Cu (copper) in Fm-3m, ordered alloy formed by replacing 1 out of every 16 Cu atoms with Te, neutral Cu15Te cell with Im-3m symmetry, [110] tension, lateral contraction and shears free to relax
functional: RPBE
remark: not checked against measurements; earlier instabilities weren't tested
theoretical tensile strength, taken at the first true-stress peak: 3.14 GPa
engineering strain at the peak of the tensile stress–strain curve: 7.5 %
solute-induced relative change in the host's ideal strength in tension: -29.1 %

InP (indium(III) phosphide) in F-43m, ordered alloy formed by replacing 1 out of every 8 In atoms with Mn, neutral In7MnP8 supercell, space group F-43m, uniaxial tension along [111], all other stress components relaxed
functional: HSE06 on r2SCAN geometries
remark: not checked against measurements; a rough estimate, from a coarse k-mesh; earlier instabilities weren't tested
estimated ideal tensile strength σ_ideal at the r2SCAN peak-stress strain: 13.3 GPa

GaSb in F-43m, under a constant hydrostatic pressure of 4 GPa, in tension along [111], other stresses relaxed, stress and strain counted from the hydrostatic state
functional: RPBE
remark: not checked against measurements
theoretical tensile strength, taken at the first true-stress peak: 11.8 GPa
engineering strain at the peak of the tensile stress–strain curve: 22.5 %

Sb2Te3 (antimony tritelluride) in R-3m, tetradymite structure, [10-10] tension, transverse and shear stresses relaxed
functional: optB88-vdW
remark: the same calculation in r2SCAN+rVV10 missed its lab check; in r2SCAN+rVV10 an instability sets in before the peak
theoretical tensile strength, taken at the first true-stress peak: 5.63 GPa

TiO2 (titania) in P42/mnm, rutile structure, uniaxial tensile stress along [110]
functional: r2SCAN
remark: this method missed its lab check; in r2SCAN an instability sets in before the peak
theoretical tensile strength, taken at the first true-stress peak: 30.0 GPa
theoretical strength as a fraction of the modulus of elasticity E: 0.071

Ru (ruthenium metal) in Fm-3m, stretched along [110], otherwise unconstrained
functional: RPBE
remark: the same calculation in r2SCAN missed its lab check; in r2SCAN an instability sets in before the peak
theoretical tensile strength, taken at the first true-stress peak: 35.1 GPa